Simulation summary

Formula & Case & Method & Remark & Log10 of the equilibrium fractional coverage by the intact molecule, ignoring reactions (250 °C) \\
\hline
amorphous HfO$_2$ surface bearing 6.7 OH groups per nm² & H2O adsorbed on a full inhibitor layer of pivalic acid (bound by tBuCOOH + OH* → C5H9O2* + H2O; 3.3 per nm²), 1.19 nm² surface unit cell, gas-phase pressure of 10 Pa & transition-state theory on rev-vdW-DF2//r2SCAN+rVV10 & r2SCAN+rVV10 missed its lab check on layers' densities and losses; includes a rearrangement of the surface; one patch of a glass that a learned potential made & -5.1 \\